1. Fe45Co28Al15Zr12 metallic glass: DFT (r2SCAN) (remark: a learned potential made the glass) harmonic heat capacity (100 K) 0.237 J/(g K), harmonic heat capacity (150 K) 0.321 J/(g K), harmonic heat capacity (200 K) 0.365 J/(g K), harmonic heat capacity (250 K) 0.389 J/(g K), harmonic heat capacity (300 K) 0.403 J/(g K), harmonic heat capacity (400 K) 0.419 J/(g K)
2. amorphous Si60La24Al16 oxynitride with 59% N: r2SCAN+rVV10 (remark: a learned potential made the glass) harmonic heat capacity (100 K) 0.175 J/(g K), harmonic heat capacity (150 K) 0.278 J/(g K), harmonic heat capacity (200 K) 0.367 J/(g K), harmonic heat capacity (250 K) 0.442 J/(g K), harmonic heat capacity (300 K) 0.503 J/(g K), harmonic heat capacity (400 K) 0.592 J/(g K)
3. a-(ZnO)0.715(SnO2)0.249(Al2O3)0.036: r2SCAN+rVV10 (remark: a learned potential made the glass) harmonic heat capacity (500 K) 0.535 J/(g K), harmonic heat capacity (600 K) 0.551 J/(g K)
4. a-(TiO2)0.62(ZrO2)0.38: r2SCAN+rVV10 (remark: a learned potential made the glass) harmonic heat capacity (500 K) 0.686 J/(g K), harmonic heat capacity (600 K) 0.711 J/(g K)